Simulation summary

Al2B2N3Sb (#187) was studied in DFT-LDA (remark: doubtful: it includes the strain energy of another functional's geometry), where its formation enthalpy equals 1.98 eV per atom.